DFT results

Compound	Space group	Theory	Remark	Formation energy from the elements [eV atom⁻¹]	experiment
Zn5S2Se2Te	I-4m2, no. 119	WC	doubtful: it includes the strain energy of another functional's geometry	-0.64	-
KInF4	I-4m2, no. 119	r²SCAN	-	-2.75	-
Zr3Ti2Si3	P6_3/mcm, no. 193	GGA-PBEsol	-	-0.92	-
LaNbO4	Pmn21	PBE+rVV10L	doubtful: it includes the strain energy of another functional's geometry	-2.90	-
SiZr2TiO8	P-4m2	MACE-MPA-0 (machine-learned potential)	-	-2.93	-
Co2Cu2InGa	P-6m2, no. 187	MACE-MPA-0 (machine-learned potential)	-	0.09	-
PdAuAg6In4	Cm, no. 8	PET-OMat-S (machine-learned potential)	-	-0.13	-
Ca2Pd3Ge	R-3m	SevenNet-0 (machine-learned potential)	-	-0.81	-
Sr2NiReO6	Fm-3m, no. 225	GGA-PBE	doubtful	-1.95	-
K2CaZnF6	P4/mmm, no. 123	GGA-PBEsol	-	-2.99	-
Fe2AsBr	P-6m2	PET-OMat-S (machine-learned potential)	-	0.06	-
Co2Ni2SiGe	P3m1, no. 156	GGA-PBE	doubtful	-0.24	-
LaYIn2O6	P4/mmm, no. 123	TPSS	doubtful: it includes the strain energy of another functional's geometry	-2.13	-
Zr2Mo2Si3Ge	Pm, no. 6	revPBE	doubtful: it includes the strain energy of another functional's geometry	-0.30	-
TaSiC2	P6_3mc, no. 186	DFT-LDA	doubtful: it includes the strain energy of another functional's geometry	0.11	-
15R-SiC	-	r²SCAN	doubtful: it includes the strain energy of another functional's geometry	-0.36	formation enthalpy = -65.6 kJ/mol (15R, 298 K)
CuInSn	I4mm	GGA-PBE	-	0.10	-
TeMoO6	P4mm, no. 99	DFT-LDA	doubtful: it includes the strain energy of another functional's geometry	-1.70	-
TiTaNbMo3	Cmm2, no. 35	DFT-LDA	-	-0.10	-
GeBiInSe4	I-4m2	PET-MAD-S 1.6 (machine-learned potential)	-	-0.31	-
monoclinic WO3	P2_1/c, no. 14	GGA-PBE	doubtful: it includes the strain energy of another functional's geometry	-2.16	formation enthalpy = -195.2 kcal/mol
ReSSe	P6_3mc, no. 186	optB88-vdW	-	-0.28	-
CuSnAl	Fmmm, no. 69	PET-MAD-S 1.6 (machine-learned potential)	-	0.12	-
Sr2PtO2S2	Imm2, no. 44	r²SCAN	doubtful: it includes the strain energy of another functional's geometry	-1.62	-